At the DFT (r2SCAN) level, tetragonal In$_{2}$Pd$_{4}$Pt$_{5}$Sn in P4/mmm shows a ρ$_{calc}$ of 15.03 g/cc, a decomposition energy (negative if stable) of 7 meV per atom, an atomization energy per atom of 4.86 eV/atom and a density of states at the Fermi level of 0.69 per eV per atom.
At the r2SCAN+rVV10 level, orthorhombic CaHfS$_{3}$ in Cmcm shows a ρ$_{calc}$ of 4.97 g/cc, a decomposition energy (negative if stable) of 14 meV per atom and an atomization energy per atom of 5.69 eV/atom.
At the DFT-PBEsol level, ScHfRhPt in F-43m shows a ρ$_{calc}$ of 12.66 g/cc and a density of states at the Fermi level of 0.70 per eV per atom.
At the r2SCAN+rVV10 level, 1T-NbTe$_{2}$ in P-3m1 shows a ρ$_{calc}$ of 7.07 g/cc, a decomposition energy (negative if stable) of 33 meV per atom, an atomization energy per atom of 4.40 eV/atom and a density of states at the Fermi level of 0.66 per eV per atom. Measurements on NbTe2 (C2/m) find a density of 7.6 g/cm³.
According to r2SCAN+rVV10, AuBr2F in C2/m has a ρ$_{calc}$ of 5.41 g/cc, a decomposition energy (negative if stable) of 105 meV per atom and an atomization energy per atom of 2.33 eV/atom.
At the DFT (r2SCAN) level, tetragonal CuF$_{4}$Na in I4/mcm shows a ρ$_{calc}$ of 3.75 g/cc, a decomposition energy (negative if stable) of 21 meV per atom and an atomization energy per atom of 3.54 eV/atom.
At the DFT (r2SCAN) level, orthorhombic O$_{4}$PtTi in Cmmm shows a ρ$_{calc}$ of 7.96 g/cc, a decomposition energy (negative if stable) of 14 meV per atom and an atomization energy per atom of 5.58 eV/atom.
According to r2SCAN+D4, trigonal Al$_{2}$Br$_{2}$GaSe$_{3}$ in P-3m1 has a ρ$_{calc}$ of 4.01 g/cc.
At the r2SCAN+D4 level, tetragonal Br$_{4}$MoO in I4 shows a ρ$_{calc}$ of 4.49 g/cc.
According to DFT (r2SCAN), Ti2VRe6Al3 in Immm has a ρ$_{calc}$ of 12.92 g/cc, an atomization energy per atom of 6.09 eV/atom and a density of states at the Fermi level of 0.857 per eV per atom.
At the DFT (r2SCAN) level, tetragonal CaF$_{5}$NbO in I4mm shows a ρ$_{calc}$ of 2.73 g/cc and an atomization energy per atom of 5.59 eV/atom.
At the DFT (r2SCAN) level, ScNbO4 in Pnc2 shows a ρ$_{calc}$ of 4.78 g/cc, a decomposition energy (negative if stable) of 14 meV per atom and an atomization energy per atom of 6.98 eV/atom.
According to DFT (r2SCAN), rhombohedral CuH$_{2}$Ni in R-3m has a ρ$_{calc}$ of 7.75 g/cc, a decomposition energy (negative if stable) of 63 meV per atom, an atomization energy per atom of 3.25 eV/atom and a density of states at the Fermi level of 0.19 per eV per atom.
At the DFT (r2SCAN) level, triclinic BrClO$_{2}$Sb$_{2}$ in P-1 shows a ρ$_{calc}$ of 4.46 g/cc, a decomposition energy (negative if stable) of 11 meV per atom and an atomization energy per atom of 3.43 eV/atom.
At the r2SCAN+rVV10 level, TlSbF6 in R-3 shows a ρ$_{calc}$ of 5.95 g/cc, a decomposition energy (negative if stable) of -167 meV per atom and an atomization energy per atom of 3.81 eV/atom.
At the r2SCAN+rVV10 level, rhombohedral As$_{3}$Pb$_{4}$ in R-3m shows a ρ$_{calc}$ of 8.91 g/cc, a decomposition energy (negative if stable) of 9 meV per atom, an atomization energy per atom of 3.18 eV/atom and a density of states at the Fermi level of 0.30 per eV per atom.
According to DFT (r2SCAN), tetragonal AsGePa in P4/nmm has a ρ$_{calc}$ of 9.60 g/cc, an atomization energy per atom of 5.23 eV/atom and a density of states at the Fermi level of 0.456 per eV per atom.
At the rev-vdW-DF2 level, tetragonal AcSbTe in I4/mmm shows a ρ$_{calc}$ of 7.85 g/cc, a decomposition energy (negative if stable) of 17 meV per atom and a density of states at the Fermi level of 0.22 per eV per atom.
According to r2SCAN+rVV10, monoclinic ClCuSe$_{3}$ in C2/m has a ρ$_{calc}$ of 4.37 g/cc and an atomization energy per atom of 2.92 eV/atom.
According to r2SCAN+rVV10, cubic FeHfTe in F-43m has a ρ$_{calc}$ of 11.14 g/cc, a decomposition energy (negative if stable) of 249 meV per atom and an atomization energy per atom of 5.08 eV/atom.
At the DFT (r2SCAN) level, Cs2Na3TaO5 in C2/c shows a ρ$_{calc}$ of 5.30 g/cc, a decomposition energy (negative if stable) of 12 meV per atom and an atomization energy per atom of 4.58 eV/atom.
According to DFT (r2SCAN), hexagonal Ga$_{3}$Y$_{5}$ in P6$_{3}$/mcm has a ρ$_{calc}$ of 5.12 g/cc, a decomposition energy (negative if stable) of 30 meV per atom, an atomization energy per atom of 4.22 eV/atom and a density of states at the Fermi level of 0.90 per eV per atom.
According to DFT (r2SCAN), Sc2ZrO5 in Cmcm has a ρ$_{calc}$ of 4.01 g/cc, a decomposition energy (negative if stable) of 20 meV per atom and an atomization energy per atom of 7.29 eV/atom.
At the r2SCAN+rVV10 level, monoclinic Cs$_{2}$O$_{5}$S$_{2}$ in C2/c shows a ρ$_{calc}$ of 3.50 g/cc, a decomposition energy (negative if stable) of 165 meV per atom and an atomization energy per atom of 4.12 eV/atom.